First-principles data

ordered Mg0.5Zn0.5SnO3 (space group R3) ((0001)-plane biaxial strain: +2.4%) was studied in PBE+D3(BJ), where its E(ε) − E(0) equals 13.28 meV per atom and its avg. in-plane stress (+ = tension) equals 7.404 GPa.
Within r2SCAN meta-GGA, ordered Ge0.75Sn0.25Se0.875Te0.125 (space group Pm) ((001)-plane biaxial strain: +3%) is found to have an E(ε) − E(0) of 9.442 meV per atom and an avg. in-plane stress (+ = tension) of 0.041 GPa.
TiAl3O6 (space group R3) ((0001)-plane biaxial strain: +0.75%) was studied in MACE-MPA-0 (machine-learned potential), where its E(ε) − E(0) equals 1.550 meV per atom and its avg. in-plane stress (+ = tension) equals 3.583 GPa.
Within PET-OMAD-S (machine-learned potential), Ruddlesden-Popper Sr2ZrO4 (space group I4/mmm) (under uniaxial strain of -1.6% in the [001] direction) is found to have an E(ε) − E(0) of 2.513 meV per atom and an applied uniaxial stress (σ > 0 for tension) of -3.341 GPa.
MoSiC2 (space group P3m1) ((0001)-plane biaxial strain: +1.6%) was studied in PET-OMat-S (machine-learned potential), where its E(ε) − E(0) equals 6.155 meV per atom and its avg. in-plane stress (+ = tension) equals 5.005 GPa.
Within GGA-PBEsol, ordered Ba0.5Sr0.5TiO3 (space group I4mm) ((001)-plane biaxial strain: -1.2%) is found to have an E(ε) − E(0) of 3.830 meV per atom and an avg. in-plane stress (+ = tension) of -4.035 GPa.
K2NiF4-type Sr2SnO4 (space group I4/mmm) ((100)-plane biaxial strain: +1.2%) was studied in SevenNet-0 (machine-learned potential), where its E(ε) − E(0) equals 3.427 meV per atom and its avg. in-plane stress (+ = tension) equals 2.916 GPa.
BaTiSi3O9 (space group P-6c2) (+1% biaxial strain in the (10-10) plane) was studied in PET-OMat-S (machine-learned potential), where its E(ε) − E(0) equals 1.788 meV per atom and its avg. in-plane stress (+ = tension) equals 2.055 GPa.